Calculated properties

PBEsol run on Ho2SbO2 (space group #139) finished: magnetic moment = 1.56 μB per atom
PBEsol run on Ba4PdAg3 (space group Pmm2), In substituting for Pd, 1 in 4 finished: density of states within about 0.4 eV of the Fermi level = 0.718 states/eV per atom
r²SCAN run on AgCuAl2Te4 (space group #82) finished: lattice constant a = 6.191 Å, lattice constant c = 12.11 Å
optPBE-vdW run on barium metatitanate (001) surface (space group #12), 12.1 Å film finished: electron affinity = 2.66 eV; vs expt.: BaTiO3 (phase not stated): electron affinity 3.82 eV (conduction band minimum relative to vacuum)
BEEF-vdW run on Cu6ZnGa (space group #187), Li(Ga) defect, 1 in 6 (remark: doubtful: it includes the strain energy of another functional's geometry) finished: substitution energy = 0.14 eV
HSE06 run on cadmium monoxide (110) surface (space group #87), 12.8 Å film finished: electron affinity = 4.36 eV
r²SCAN run on CuBiSe2 (space group #62), Mg(Cu) defect, 12.5% Mg finished: lattice constant a = 6.554 Å, lattice constant b = 4.102 Å, lattice constant c = 15.18 Å, mean distance from the doped site to its 4 nearest neighbours = 2.569 Å, change in volume per atom = 1.535 %
PBEsol run on NbWMo, (110) film, about 8 Å thick ({10-10} on the underlying hexagonal axes), with Ta for the outermost W finished: work function = 3.86 eV